Computed values

Crystal	Symmetry	Functional	Remark	Magnetic moment [μ_B/atom]
Sc6C2O2N	C2/m	DFT-PBEsol	-	0.0
beryllium dichloride	Cmce	HSE06+D3	-	0.0
MnFe2Co	F-43m	DFT (r2SCAN)	-	2.6
PbYBiZrO6	P4bm	r2SCAN+rVV10	-	0.0
Li4CuAgSb2 (lithium copper silver antimonide)	P2/m	r2SCAN+rVV10	-	0.0
Sr2Rh3Al10Si4	I4/mmm	DFT (r2SCAN)	-	0.0
SiB4As3	I-42m	DFT (r2SCAN)	-	0.0
AgScO2 (silver scandium oxide)	Pna21	DFT (r2SCAN)	-	0.0
GaSe	R-3m	hybrid DFT (HSE06)	-	0.0
LiSm9Ir4O24	I41	DFT (r2SCAN)	4f moments left out	0.0
NiMnPt2O6 (nickel manganese platinum oxide)	Cmmm	r2SCAN+U	-	0.0
CaLa2Bi2HfO4	Amm2	DFT (r2SCAN)	-	0.0
Ca2FeOsO6 (calcium iron osmium oxide)	R32	r2SCAN+U	-	0.0
CaZn2As2 (calcium zinc arsenide)	P-3m1	DFT (r2SCAN)	-	0.0
ordered LiIn0.5Al0.5	Pmma	DFT (r2SCAN)	-	0.0
CaYHf2N4 (calcium yttrium hafnium nitride)	Imma	DFT (r2SCAN)	-	0.0
PtTe (platinum telluride)	R-3m	r2SCAN+rVV10	-	0.0
LiBaInS3	Cmcm	vdW-DF3-opt2	-	0.0
CoBeB (cobalt beryllium boride)	P-62m	DFT (r2SCAN)	-	0.0
ordered Sn0.5Ge0.5As1.5P0.5	P2	hybrid DFT (HSE06)	-	0.0
BaSrW2O2N4	Pc	r2SCANh	-	0.0
ZrAl3C3 (zirconium aluminum carbide)	P63/mmc	DFT-PBEsol	-	0.0
CuMn3N4 (copper manganese nitride)	I4/mmm	DFT (r2SCAN)	-	0.0
Pb4TeF6	R-3m	r2SCAN+rVV10	-	0.0